Computed values

borophosphosilicate glass with a 3:2:14 molar ratio of boron to phosphorus to silicon (model composition Si28B6P4O75), reaction P-O + H2 → P-H + H-O of one molecule with one P-O bond, one reaction site chosen for a low transition state: 1.56 Å bond, attacked P 4-fold coordinated by O, leaving O linked to 1 P and 1 Si at 152° from the bond / rev-vdW-DF2 on r2SCAN+rVV10 geometries (remark: barely checked against measurements; the glass is a bond-switching model; other bonds change too; probably about 0.2 eV too low, to judge by coupled cluster on molecules; the highest of 3 saddles; the H passes by way of another atom; a higher saddle may lie on the way) / ETS (vs. free gas + empty glass) 1.64 eV / activation energy Ea from the lowest-energy pre-reaction state at the bond 1.27 eV
the reaction Ti(N(CH3)2)2* → Ti(N(CH3)2)* + N(CH3)2* on Al-terminated Al3Ti(110) / harmonic transition-state theory on RPBE//rev-vdW-DF2 / log10(k1/s⁻¹), forward step, T = 200 °C 1.2 / log10(k1/s⁻¹), forward step, T = 300 °C 3.2 / log10(k1/s⁻¹), forward step, T = 400 °C 4.6
gas-phase dissociative ionization e⁻ + Mo(allyl)(CO) → Mo(allyl) + CO⁺ + 2 e⁻ / PBE0-D3(BJ)//ωB97X-D3(BJ) (remark: not checked against measurements; a ground state's spin is unsure) / 0 K thermochemical limit for the reaction 15.69 eV
asymmetric coincidence-site-lattice GB in bcc W, Σ = 75, 52.2°, (3 -4 0)/(2 -11 10), with O interstitial, MLFF-screened site, rank 15 out of 117 counting from the most stable, areal solute concentration 0.66 atoms/nm² / PBEsol (remark: not checked against measurements) / solute segregation energy with respect to the most stable solute site in bulk W (negative for attraction) -2.52 eV
MoH2(cyclo[C(CH2CH2)CHCHCHCH])(EtCp) adsorbed on Mo(110) / r2SCAN+rVV10//rev-vdW-DF2 (remark: the same calculation in rev-vdW-DF2 missed its lab check) / formation energy, ΔE_form, using solid Mo, CH4 gas and H2 gas as references 10.73 eV
TaN(100) (cubic, clean, distorted), surface Ta atom (bonded to 5 N, and to O of the adsorbate; 0.5 Å below the adsorbate-free surface's top heavy atom; one of 2 alike) beside reacted H2O2 (split into 2 × OH (on Ta)), adsorption density 0.65 nm⁻² / r2SCAN on r2SCAN+rVV10 geometries (remark: the thin slab distorts; the surface is metastable, as it has a lower form; other products may be lower) / ground-state QTAIM charge of Ta 2.10 e / Ta Bader charge (core-hole state, incl. hole charge) 1.62 e
monoclinic ZrO2 in P21/c, La_i, in the most stable geometry along its diffusion pathway / r2SCAN (remark: a rival form or path lies close; not checked against measurements) / relaxation volume for q = +3, EF at the VBM 32.2 Å3 / relaxation volume ΔV_rel of the +3 charge state, Fermi energy at the conduction band edge 32.6 Å3
amorphous In-Ga-Zn oxide (In:Ga:Zn = 2:2:1), O atom (bonded to 2 In and 1 Ga at 1.89 to 2.12 Å), defect-free, quenched sample 5 / r2SCAN (remark: such values missed their lab check; a learned potential made the glass) / nuclear quadrupole coupling constant C_Q of ¹⁷O 4.80 MHz / EFG tensor asymmetry 0.45
gaseous Ga(NMe2)2, name: bis(dimethylamido)gallium / B2GP-PLYP-D3(BJ)//ωB97X-D3(BJ) (remark: not checked against measurements; spin-contaminated) / IP_vert 7.21 eV
aqueous-phase Si–O bond scission in the SiO2 model cluster Si(OH)3-OSi(OH)3 by H2O with the assistance of F⁻, 3 additional explicit water molecules, 1 M etchant, associative mechanism / ωB97M-V/SMD//B3LYP-D4 (remark: this method missed its lab check) / Gibbs free energy of the reactant complex relative to the separated reactants at 25 °C -6.4 kJ/mol / free energy of the adduct intermediate relative to the isolated reactants at 25 °C 57.9 kJ/mol / ΔG‡ of the second TS (Si–O scission with H transfer, 25 °C) measured from the separated reactants 58.3 kJ/mol / ΔG(separated reactants → product complex) at 25 °C -2.9 kJ/mol
β-Si3N4, Sb_Si, total magnetization (μB): 0 for q = -1, 1 for q = -2 / r2SCAN (remark: it has rearranged away from the named sites; such values missed their lab check) / emission linewidth at 0 K for hole capture by the -2 charge state 0.55 eV
InGaZnO4 in a low-density amorphous state at 5.24 g/cm³, O atom (bonded to 2 In and 1 Ga; to 1 In and 2 Ga without the defect; 1.96 Å from the defect) at an O vacancy (charge +2; the missing O was bonded to 2 In, 1 Ga and 1 Zn; nearest metals Zn at 1.9 Å, Ga at 2.0 Å, In at 2.3 Å, In at 3.1 Å and In at 3.6 Å) / r2SCAN (remark: such values missed their lab check; a learned potential made the glass; includes a lasting rearrangement of the glass) / nuclear quadrupole coupling constant C_Q of ¹⁷O 4.41 MHz / EFG tensor asymmetry 0.82
pair of neutral Kr and Sr atoms in vacuum, lowest-energy state found, with respect to the isolated atoms / scalar-relativistic r2SCAN (remark: not checked against measurements) / V(r = 2.2 Å) 3.581 eV / V(r = 2.4 Å) 1.875 eV / V(r = 2.6 Å) 1.017 eV / V(r = 2.8 Å) 0.586 eV / V(r = 3 Å) 0.363 eV / V(r = 3.25 Å) 0.217 eV
surface reaction O3_ads → O2_ads + O_ads on Ru(0001) with 9.8 × 10¹⁴ cm⁻² of preadsorbed O, 1.02 nm² of surface per periodic cell / harmonic transition-state theory on RPBE//rev-vdW-DF2 (remark: an adsorbed state may be short-lived; it may split as it lands; no saddle was found on the path) / log10(k1/s⁻¹), forward step, T = 200 °C 13.0 / log10(k1/s⁻¹), forward step, T = 300 °C 13.1 / log10(k1/s⁻¹), forward step, T = 400 °C 13.1
Al-site Co at the symmetric tilt grain boundary with (101) boundary plane and [010] tilt axis in θ-CuAl2, segregation site: most compressed Al, boundary area per solute atom = 0.92 nm² / r2SCAN (remark: not checked against measurements; a lower structure of the clean boundary exists) / ΔE_seg from a substitutional site in bulk CuAl2 (negative = attractive) -0.75 eV
reaction TiCl(OH)(g) + e⁻ → TiCl(g) + OH⁻(g) / CCSD(T)//ωB97X-D3(BJ) (remark: not checked against measurements) / 0 K thermochemical limit for the reaction 3.71 eV
reaction CClBr3(g) + e⁻ → CBr3⁻(g) + Cl(g) / B2GP-PLYP-D3(BJ)//ωB97X-D3(BJ) (remark: not checked against measurements) / 0 K thermochemical limit for the reaction 0.58 eV
gas-phase dissociative electron attachment e⁻ + AcOnBu → CH3CH2CH2CHOC(O)CH3⁻ + H, parent molecule: butyl acetate / ωB97M-V//ωB97X-D3(BJ) (remark: not checked against measurements) / 0 K thermochemical limit for the reaction 3.57 eV
N1 Ta2 in P-31m, Cu_N, lowest-energy inequivalent site / r2SCAN / Cu Bader charge -1.51 e / local magnetic moment on Cu 0.0 μB / defect relaxation volume 12.9 Å3 / minimum Cu-Ta distance 2.36 angstrom
HfZrO4 in Pc, Ga on Hf's site, polar orthorhombic phase, Hf and Zr in alternate (001) planes, charge 0, spin 1/2, about C1 symmetry, nucleus: O with 1 Hf at 2.03 Å, 1 Ga at 2.05 Å and 1 Zr at 2.15 Å, 2.55 Å from the atom with the most spin / r2SCAN on HSE06 geometries (remark: a lower, rearranged state exists) / ¹⁷O quadrupole coupling constant -1.97 MHz / Voronoi atomic spin population ρ 0.107 electrons
H-covered Ge(001)-2×1, reaction SiH2Cl2(g) + H* → SiH2Cl* + HCl(g) (exchange with a surface group; the two bonds swap partners) at a surface Ge atom, 2.56 nm² cell / HSE06-D3(BJ)//r2SCAN+rVV10 (remark: not checked against measurements) / E_ads of the unreacted molecule (negative = bound) -0.44 eV / reaction energy from separated reactants to separated products 0.31 eV / reaction energy ΔE, separated reactants → adsorbed products (before desorption) 0.06 eV / desorption energy of the gaseous product 0.25 eV
pristine monoclinic HfO2(-111), C atom (bonded to 3 H and C; one of 2 alike) of intact adsorbed Ru(EtCp)2, adsorption density 0.76 nm⁻² / PBEsol ΔSCF on r2SCAN+rVV10 geometries (remark: its lab check passed, but had no case like this) / EB(C 1s) (adsorbate-free surface E_vac = 0, calibrated to one experimental line) 290.28 eV
amorphous In-Ga-Zn-O (In:Ga:Zn = 1:4:1), Ga atom (neighbours O at 1.87, 1.89 and 1.90 Å; nearest metal Ga at 3.06 Å; 1.75 Å from the defect) with the most spin in its sphere at an O vacancy (charge +1; the missing O was bonded to 1 In and 2 Ga; nearest metals Ga at 1.8 Å, Ga at 2.0 Å, In at 3.1 Å, Ga at 3.2 Å and Zn at 3.3 Å) / LAK on r2SCAN geometries (remark: a learned potential made the glass; this form is never the stable one in HSE06) / integrated s spin density within the atom's PAW sphere 0.143 electrons / atomic p spin population (PAW sphere) 0.109 electrons / d contribution to the atomic spin moment inside the PAW sphere 0.007 electrons
dissociative (e,2e) reaction of gas-phase TiF2Cl2 leading to neutral TiFCl2 and the F⁺ ion / B2GP-PLYP-D3(BJ)//ωB97X-D3(BJ) (remark: not checked against measurements) / 0 K thermochemical limit for the reaction 22.92 eV
H-terminated Si(111) with one H per top-layer Si atom, etch step (*Si)SiCl3 → *SiCl + SiCl2(g) (SiCl2 leaving; once the site has reacted with 2 HCl), simulation cell with a 1.15 nm² cross-section parallel to the surface / transition-state theory on HSE06-D3(BJ)//r2SCAN+rVV10 with a ωB97M-V cluster correction (remark: r2SCAN+rVV10 missed its lab check on barriers) / decimal logarithm of the rate constant for surmounting the barrier (s⁻¹) at T = 25 °C -18.8 / decimal logarithm of the rate constant for surmounting the barrier (s⁻¹) at T = 250 °C -5.0 / decimal logarithm of the rate constant for surmounting the barrier (s⁻¹) at T = 600 °C 2.3
indium gallium oxide (amorphous, 2 In per 1 Ga), H atom (neighbours Ga at 1.83 Å (which has 4 O), In at 2.03 Å (4 O), In at 2.43 Å (5 O); nearest O at 2.47 and 2.56 Å) at an O vacancy holding one H (charge 0; as H on metal; the missing O was bonded to 2 In and 1 Ga; nearest metals Ga at 1.9 Å, In at 2.2 Å, In at 2.3 Å, In at 3.4 Å and In at 3.5 Å) / HSE06 on r2SCAN geometries (remark: a learned potential made the glass; this form is never the stable one in HSE06) / integrated s spin density within the atom's PAW sphere 0.005 electrons
MFM capacitor at 0 V (ferroelectric: tetragonal P4mm PbTiO3 (001), both electrodes: Pt (001)), 9 cation planes thick, ending in PbO, fcc Pt strained to fit the film, abrupt single-domain model, at the interface that the polarization points away from / r2SCAN+rVV10 (remark: not checked against measurements) / out-of-plane separation Δz between the film's outermost cations and the electrode's terminating plane 2.59 angstrom / buckling of the interfacial electrode plane 0.30 angstrom / Bader charge summed over the near half of the electrode, per interface area 0.82 e/nm² / average Bader charge per O atom in the film's outermost O layer -1.06 e / furthest extent of the film's oxygen beyond its last cation layer towards the electrode 0.45 angstrom
the aqueous cleavage of the Si-N bond of Si(NH2)3-NHSiH3 (a cluster model of silicon nitride) by H2SO4, 3 further explicit waters, etchant at 1 mol/L, its parts already together, associative path / r2SCAN-D4/SMD//B3LYP-D4 (remark: this method missed its lab check; in ωB97M-V/SMD it lies below a neighboring minimum, so is no barrier from that side) / G(TS2) − G(separated reactants) for H transfer at 25 °C -60.4 kJ/mol / relative Gibbs energy of TS5 (H transfer, 25 °C, separated reactants = 0) -91.6 kJ/mol / Gibbs energy of the sixth transition state relative to the separated reactants (H transfer, 25 °C) -86.4 kJ/mol
GaN in P63mc, Te on N's site at the extrinsic stacking fault on (0001), charge +1 / HSE06 on r2SCAN geometries (remark: not checked against measurements) / dopant segregation energy at the site closest to the fault plane, taken from the side of the polar fault with the lower dopant energy, negative values meaning segregation is favored 0.118 eV / minimum segregation energy over sites near the planar fault, for the side of the polar fault on which the defect has the lower energy, negative if bound to the fault -0.063 eV
dissociative ionization of gaseous Si(SiCl3)Cl by electron impact to give rearranged Si(SiCl3)⁺, neutral Cl and 2 outgoing electrons / B2GP-PLYP-D3(BJ)//ωB97X-D3(BJ) (remark: not checked against measurements) / 0 K thermochemical limit for the reaction 11.51 eV
loss of H⁺ from the neutral complex [Fe(C2H6O7P2)(OH)(H2O)3] to give [Fe(C2H5O7P2)(OH)(H2O)3]⁻ in water, ligand, in any protonation state: 1-hydroxyethane-1,1-diphosphonate / PBE0-D3(BJ)/SMD//B3LYP-D4 with no outer waters and a literature proton hydration energy (remark: the same calculation in ωB97M-V/SMD missed its lab check; the method's mean absolute error on like measurements is 4.1 log units) / pK_a at 25 °C 3.5
Al(hfac) adsorbed on Ir(111), hfac: hexafluoroacetylacetonate / RPBE//rev-vdW-DF2 (remark: the same calculation in rev-vdW-DF2 missed its lab check) / reaction energy of formation from solid aluminum and the gases H2O, CH4, HF and H2 9.68 eV